Calculated properties

Calculations on MgPb₃Se₃Te (R3m, #160) with MACE-MPA-0 (machine-learned potential) yield a Hill-averaged shear modulus GH of 5.66 GPa, a Young's modulus E in the Hill approximation of 15.73 GPa, an elastic modulus C11 of 47.87 GPa, an elastic modulus C12 of 39.01 GPa, an elastic modulus C13 of 13.09 GPa and an elastic modulus C33 of 21.75 GPa.